Computed values

Crystal & Space group & Case & Theory & Remark & Result \\
\hline
Ti2Ta4Nb & P-1 & - & DFT-r2SCAN & - & density of states within about 0.2 eV of the Fermi level 1.319 states/eV per atom \\
orthorhombic Hf2WIrO8(010) surface & No. 35 & d_slab = 10.2 Å & DFT (LDA) & - & density of states within about 0.2 eV of the Fermi level 0.217 states/eV per atom \\
Ti3Te4 & - & (110) film, about 7 Å thick, with S for the outermost Te & DFT-r2SCAN & - & density of states within about 0.2 eV of the Fermi level 0.501 states/eV per atom; spin polarisation near the Fermi level 33.25 %; largest spin moment on one atom 0.833 μB \\
ScPd4Au5 & P-1 & - & DFT-r2SCAN & - & density of states within about 0.2 eV of the Fermi level 0.295 states/eV per atom \\
rhombohedral Ba2Pt(11-20) surface & No. 166 & d_slab = 11.3 Å & TM & - & density of states within about 0.2 eV of the Fermi level 0.689 states/eV per atom \\
monoclinic NbMo2Se6 & No. 8 & nanosheet, 2L & DFT (LDA) & - & density of states within about 0.2 eV of the Fermi level 0.483 states/eV per atom \\
monoclinic Pt5In(100) surface & No. 12 & d_slab = 9.2 Å & vdW-DF-cx & - & density of states within about 0.2 eV of the Fermi level 1.157 states/eV per atom \\
tetragonal Ta2NbRu2Cu(110) surface & No. 99 & d_slab = 6.4 Å & DFT-r2SCAN & - & density of states within about 0.2 eV of the Fermi level 0.605 states/eV per atom \\
tetragonal TaNb8(100) surface & No. 139 & d_slab = 19.6 Å & DFT (LDA) & - & density of states within about 0.2 eV of the Fermi level 1.291 states/eV per atom \\
tetragonal Ti4FeRh(110) surface & No. 123 & d_slab = 4.2 Å & DFT-PBEsol & doubtful & density of states within about 0.2 eV of the Fermi level 1.446 states/eV per atom \\
ScPdAuZn & F-43m & (110) surface, 11.3 Å film & DFT (LDA) & doubtful: the k-mesh, or the interpolation on it, may be too coarse & density of states within about 0.2 eV of the Fermi level 0.610 states/eV per atom \\
rhombohedral Mg4PdAu2(0001) surface & No. 166 & d_slab = 14.6 Å & DFT-r2SCAN & - & density of states within about 0.2 eV of the Fermi level 0.357 states/eV per atom \\
tetragonal Nb2Ir2In & No. 127 & - & MGGAC & - & density of states within about 0.2 eV of the Fermi level 0.504 states/eV per atom \\
NiCu & - & (001)-oriented film, t ≈ 12 Å, outermost Cu atoms replaced with Mn & DFT-r2SCAN & - & density of states within about 0.2 eV of the Fermi level 0.847 states/eV per atom; spin polarisation near the Fermi level -52.63 %; largest spin moment on one atom 4.040 μB \\
tetragonal Ti4TaN4(100) surface & No. 87 & d_slab = 6.6 Å & DFT-PBEsol & - & density of states within about 0.2 eV of the Fermi level 0.553 states/eV per atom \\
tetragonal YbMn2Ge2(100) surface & No. 139 & d_slab = 3.9 Å & DFT-HSE06 & - & density of states within about 0.2 eV of the Fermi level 0.309 states/eV per atom; spin polarisation near the Fermi level 40.16 %; largest spin moment on one atom 3.830 μB \\
rhombohedral MgSc2O(11-20) surface & No. 160 & d_slab = 6.4 Å & DFT-HSE06 & - & density of states within about 0.2 eV of the Fermi level 0.609 states/eV per atom \\
tetragonal ZrS & No. 129 & - & MS1 & - & density of states within about 0.2 eV of the Fermi level 0.608 states/eV per atom; mean Fermi velocity 5.219 10⁵ m/s \\
orthorhombic BaMg2Au & No. 63 & - & DFT (LDA) & - & density of states within about 0.2 eV of the Fermi level 0.589 states/eV per atom \\
InBiO2 & - & (10-10) film, about 9 Å thick (on the ordered crystal's own axes), with As for the outermost Bi & DFT-PBEsol & - & density of states within about 0.2 eV of the Fermi level 0.255 states/eV per atom \\
rhombohedral Ca4RhAg3(10-10) surface & No. 166 & d_slab = 7.3 Å & DFT-HSE06 & doubtful & density of states within about 0.2 eV of the Fermi level 0.323 states/eV per atom \\
orthorhombic LaRhSi2 & No. 63 & - & DFT-HSE06 & - & density of states within about 0.2 eV of the Fermi level 0.386 states/eV per atom \\
AgSn5 & Cmmm & (010) surface, 14.7 Å film & MS-B86bl & doubtful & density of states within about 0.2 eV of the Fermi level 0.460 states/eV per atom \\
Y2RuNi & P4/mmm & (110) surface, 11.9 Å film & DFT-HSE06 & doubtful & density of states within about 0.2 eV of the Fermi level 0.530 states/eV per atom \\